Computed values

formula & symmetry & method & result \\
\hline
NpIrPtGaSi & P4/nmm & r2SCAN meta-GGA & ρ 13.49 g cm⁻³; E_coh 5.97 eV/atom; total density of states (TDOS) at EF 0.587 per eV per atom \\
GdGa2 & P6/mmm & r2SCAN meta-GGA & incompressibility 80 GPa \\
Cd1 Ga4 S1 Sb4 & R3m, no. 160 & r2SCAN+rVV10 & incompressibility 56 GPa \\
Ba2 Na1 O10 Ta3 & I-4m2, no. 119 & r2SCAN meta-GGA & ΔHf -3.1 eV/atom \\
B2 Os1 Ta2 & P4/mbm, no. 127 & r2SCAN meta-GGA & ΔHf -0.7 eV/atom \\
K2Na(OH)3·6H2O & Cmm2 & r2SCAN+rVV10 & cell volume per atom 8 A^3/atom \\
Al(HF2)F2 & P21/c & HSE06 hybrid DFT & calculated Eg (direct) 10.42 eV \\
Ag2 Rb2 S4 Zr1 & C222, no. 21 & HSE06 hybrid DFT & calculated Eg (direct) 3.42 eV \\